First-principles data

At the BEEF-vdW on rev-vdW-DF2 geometries level, an ordered monolayer of C6H6O (R-OH → RO* + H*, R = phenyl, H* on a surface anion) on bare β-Ga2O3(010) (remark: not checked against measurements; the uncoated surface has a lower, rebuilt form; a small difference, which magnifies errors) shows a reaction energy per added molecule (on going from 2.91 to 4.37 per nm², negative if favourable) of -1.4 eV.
At the BEEF-vdW on rev-vdW-DF2 geometries level, an ordered monolayer of the carboxylic acid C8H8O2 (R-COOH → RCOO* + ½ H2, R = benzyl) on bare Co(0001) (remark: not checked against measurements; a small difference, which magnifies errors) shows a reaction energy per added molecule (on going from 3.17 to 3.81 per nm², negative if favourable) of -1.0 eV and a reaction energy per added molecule (on going from 3.81 to 4.76 per nm², negative if favourable) of -0.3 eV.
At the r²SCAN+rVV10 on rev-vdW-DF2 geometries level, an ordered monolayer of the sulfonic acid C4H10O3S (R-SO3H → RSO3* + H*, R = butyl, H* on a surface anion) on unpassivated (110) face of rutile-structured TiO2 (remark: not checked against measurements; sensitive to the slab's thickness; a small difference, which magnifies errors) shows a reaction energy per added molecule (on going from 2.61 to 3.49 per nm², negative if favourable) of -1.1 eV.
At the rev-vdW-DF2 level, an ordered monolayer of the phosphonic acid C18H39O3P (R-PO(OH)2 → RPO3H* + ½ H2, R = octadecyl) on bare Ta(110) (remark: not checked against measurements; a small difference, which magnifies errors) shows a reaction energy per added molecule (on going from 4.35 to 5.21 per nm², negative if favourable) of -4.4 eV.